Computed values

formula & system & method & remark & surface energy γ (mean of both faces, relative to the crystal and free H2O at 0 K) [J/m^2] \\
\hline
free-standing (010) slab of polar orthorhombic (Pca21) Hf$_{0.5}$Zr$_{0.5}$O$_{2}$ with 6 cation layers & polar axis along c, alternating Hf and Zr planes, 2 H$_{2}$O adsorbed per 27 Å² surface cell on each side & LDA on r2SCAN+rVV10 geometries & the same calculation in r2SCAN+rVV10 missed its lab check & -0.48 \\